First-principles data

With PBEsol, we obtain for the (110) surface of Ba2SrCa (P4mm) (16.9 Å film) a density of states within about 0.2 eV of the Fermi energy of 1.463 states/eV per atom.

Calculations on the (0 1 0) monoclinic ordered Mg₀.₅Cd₀.₅S₀.₇₅Se₀.₂₅ surface (#8) (6.2 Å film) with r2SCAN yield a surface energy σ of 0.5 J/m².

With r2SCAN+SOC, we obtain for trigonal ordered Hf₀.₂₅Zr₀.₅Ti₀.₂₅N (#156) a density of states within about 0.2 eV of the Fermi energy of 0.285 states/eV per atom.

With MACE-MPA-0 (machine-learned potential), we obtain for P substituting for B (6-fold site) in Nb7Ru6B8 (P6/m) (1 in 16) a substitution energy of -0.4 eV.

Calculations on tetragonal In₇PdSb₈ (#115) (far pair) with r2SCAN+rVV10 (remark: doubtful) yield a defect–defect interaction energy (negative if attractive) of 0.033 eV.

With HSE06, we obtain for neutral Heᵢ in trigonal Cs₂H₆LiMn (#147) (30-atom cell) a calculated energy gap between occupied and unoccupied states of 2.902 eV, a total spin magnetic moment of the cell of 6 μB and a highest spin moment of any atom of 2.142 μB.

Calculations on P substituting for N in Zr5Al3N (P63/mcm) (1 in 4) with r2SCAN yield a density of states within about 0.4 eV of the Fermi energy of 0.681 states/eV per atom.

With PBEsol, we obtain for neutral Heᵢ in monoclinic AgO₄Ru (#15) (24-atom cell, from the pure elements) a defect formation energy of 0.9 eV.

Calculations on an ultrathin sheet of orthorhombic ordered CrSeCl₀.₅I₀.₅ (#25) (2 layers) with rVV10 yield a highest spin moment of any atom of 2.921 μB.

With HSE06, we obtain for the (101) surface of La4Sc (I4/mmm) (3.6 Å film) (remark: doubtful: it includes the strain energy of another functional's geometry) a surface energy σ of 1.0 J/m².

Calculations on a neutral Li vacancy in LiCuAl2Se4 (I-4) (64-atom cell) with r2SCAN (remark: doubtful: the moment doesn't fit the electron count, so bands are partly filled on this k-mesh) yield a calculated maximum bandgap in the neighbourhood of the Fermi energy of 2.268 eV and a calculated energy gap between occupied and unoccupied states of 0.000 eV.

With HSE12s, we obtain for the (1 0 1) tetragonal PtTa surface (#123) (18.4 Å film) (remark: doubtful: it includes the strain energy of another functional's geometry) a surface energy σ of 2.5 J/m².

With PBEsol, we obtain for the (101̄0) hexagonal Al₃CuLa₃Pd₂ surface (#189) (18.8 Å film) a surface energy σ of 1.2 J/m².

With r2SCAN, we obtain for a neutral Au-on-Ag antisite in Au5Ag2 (P-1) (28-atom cell, Ag-rich) a defect formation energy of 0.2 eV.

Calculations on hexagonal F₆K₂U (#189) with r2SCAN-L yield a calculated maximum bandgap in the neighbourhood of the Fermi energy of 3.166 eV and a calculated energy gap between occupied and unoccupied states of 0.729 eV.

With HSE06, we obtain for a neutral H interstitial in InGa5Al2P8 (Pm) (32-atom cell, from the pure elements) (remark: doubtful: it includes the strain energy of another functional's geometry) a defect formation energy of 2.4 eV.